DFT results

## HfNbS4, two-dimensional (2D) nanosheet
PBE results
highest Gamma-point phonon wavenumber of the calculated cell: 366.6 cm-1

## LiNCO in Cm
PBE results
highest Gamma-point phonon wavenumber of the calculated cell: 2260 cm-1

## AlAs
r2SCAN results
highest Gamma-point phonon wavenumber of the calculated cell: 396.0 cm-1

## Mg3P2O8 in R-3m
PBEsol results
highest Gamma-point phonon wavenumber of the calculated cell: 1172 cm-1

## ordered Si0.625Ge0.375 in P-43m
GFN1-xTB (tight binding) results
highest Gamma-point phonon wavenumber of the calculated cell: 411.8 cm-1
ΔH_mix from the Fd-3m end members Ge and Si: -68.48 meV atom⁻¹

## ordered Si0.125Ge0.875 in P-43m
PBE results
remark: doubtful: the k-mesh, or the interpolation on it, may be too coarse
highest Gamma-point phonon wavenumber of the calculated cell: 339.4 cm-1

## ordered Si0.375Ge0.625 in P-43m
PBE results
highest Gamma-point phonon wavenumber of the calculated cell: 393.8 cm-1

## Cs12Bi3Sb in Pm-3m
PET-OMAD-S+D3(BJ) (machine-learned potential) results
highest Gamma-point phonon wavenumber of the calculated cell: 78.98 cm-1

## MgCd2ZnTeSe3 in P1
r²SCAN+D3(BJ) results
highest Gamma-point phonon wavenumber of the calculated cell: 292.8 cm-1
ΔH_mix relative to MgCd2ZnTe4 (I-4) and MgCd2ZnSe4 (I-4): 9.598 meV atom⁻¹

## CaSiO3 in R-3c
MACE-MPA-0 (machine-learned potential) results
highest Gamma-point phonon wavenumber of the calculated cell: 1025 cm-1

## γ-Si3N4
PET-MAD-S 1.6 (machine-learned potential) results
highest Gamma-point phonon wavenumber of the calculated cell: 963.7 cm-1

## ordered Al0.25Ga0.75N in P-43m
SevenNet-l3i5+D3(BJ) (machine-learned potential) results
highest Gamma-point phonon wavenumber of the calculated cell: 716.9 cm-1
ΔH_mix relative to GaN (F-43m) and AlN (F-43m): -4.843 meV atom⁻¹

## Mg2TiGeO6 in R3
r2SCAN results
highest Gamma-point phonon wavenumber of the calculated cell: 711.2 cm-1

## Ga10PN5As4 in Pm
PET-OMat-S (machine-learned potential) results
highest Gamma-point phonon wavenumber of the calculated cell: 580.8 cm-1
ΔH_mix relative to Ga5P3As2 (R3m) and Ga5N3As2 (R3m): 44.49 meV atom⁻¹

## ordered Si0.25Ge0.75O2 in P3
rigid-ion Morse (force field) results
highest Gamma-point phonon wavenumber of the calculated cell: 1104 cm-1

## ordered Sn0.5Si0.5O2 in I41md
MACE-MPA-0 (machine-learned potential) results
highest Gamma-point phonon wavenumber of the calculated cell: 840.6 cm-1

## AlB3P4 in P-43m
r2SCAN results
highest Gamma-point phonon wavenumber of the calculated cell: 707.2 cm-1
ΔH_mix relative to BP (F-43m) and AlP (F-43m): 270.3 meV atom⁻¹

## NaNbO3 in C2/c
PBEsol results
highest Gamma-point phonon wavenumber of the calculated cell: 768.3 cm-1

## Si3C5 in P-43m
MACE-MPA-0 (machine-learned potential) results
highest Gamma-point phonon wavenumber of the calculated cell: 721.0 cm-1
ΔH_mix from the Fd-3m end members C and Si: 174.1 meV atom⁻¹

## Cs3Sr2PbCl9 in P-3m1
PET-OMAD-S (machine-learned potential) results
highest Gamma-point phonon wavenumber of the calculated cell: 268.8 cm-1

## BaSrZr2O6 in Imm2
PBEsol results
highest Gamma-point phonon wavenumber of the calculated cell: 784.3 cm-1

## HfTiO4 in I41md
PBE results
highest Gamma-point phonon wavenumber of the calculated cell: 781.9 cm-1

## rock-salt YN
r2SCAN results
highest Gamma-point phonon wavenumber of the calculated cell: 455.3 cm-1

## HfZrSn2O8 in P222
PBE results
highest Gamma-point phonon wavenumber of the calculated cell: 698.2 cm-1